Simulation summary

Within HSE06 on r2SCAN geometries, GeTe [R3m] (polar rhombohedral structure, in hydrostatic tension) (remark: not checked against measurements; a rough estimate, from a coarse k-mesh; the functionals may not fail in the same way) is found to have an ideal hydrostatic tensile strength (estimated at r2SCAN's peak strain) of 2.04 GPa.